Computed values

Ca1 Pt1 Zn3, (110) film, approximately 10 Å in thickness, {112}-oriented with respect to the parent tetragonal axes by EV93 → D(E) averaged from about 0.2 eV below to about 0.2 eV above EF 0.391 states/eV per atom